Calculated properties

alpha-germanium telluride, +2% biaxial strain parallel to (0001), zero out-of-plane strain; LDA; energy relative to the unstrained cell 7.910 meV/atom; mean in-plane stress, positive in tension 2.427 GPa
indium gallium aluminum nitride (In<sub>2</sub>GaAlN<sub>4</sub>) (No. 82), shear strain of +3% between the [100] and [001] directions; GFN1-xTB (tight binding); energy relative to the unstrained cell 2.062 meV/atom; shear stress 1.505 GPa
KAg2PS4 (I-42m), +3% biaxial strain in the (100) plane, other dimensions held; PET-MAD-S 1.6 (machine-learned potential); energy relative to the unstrained cell 9.865 meV/atom; mean in-plane stress, positive in tension 2.092 GPa
Ge<sub>2</sub>SbAsTe<sub>5</sub> (No. 156), uniaxial strain ε = -1.6% along [1-100]; rev-vdW-DF2; energy relative to the unstrained cell 1.436 meV/atom; uniaxial stress, positive in tension -1.179 GPa
Hf<sub>5</sub>C<sub>2</sub>N<sub>3</sub> (No. 166), -1.5% biaxial strain parallel to (0001); SevenNet-l3i5 (machine-learned potential); energy relative to the unstrained cell 8.221 meV/atom; mean in-plane stress, positive in tension -7.366 GPa
cobalt nickel germanide (Co<sub>3</sub>NiGe<sub>4</sub>) (No. 146), +0.8% biaxial strain parallel to (0001); BLYP; energy relative to the unstrained cell 0.786 meV/atom; mean in-plane stress, positive in tension 1.128 GPa
LuAu2In (Fm-3m), +1.5% biaxial strain in the (001) plane; SevenNet-l3i5 (machine-learned potential); energy relative to the unstrained cell 2.109 meV/atom; mean in-plane stress, positive in tension 1.095 GPa
ordered In<sub>0.75</sub>Ga<sub>0.25</sub>N (No. 6), uniaxial strain ε = +1.6% along [010]; PET-OMat-S (machine-learned potential); energy relative to the unstrained cell 2.002 meV/atom; uniaxial stress, positive in tension 2.627 GPa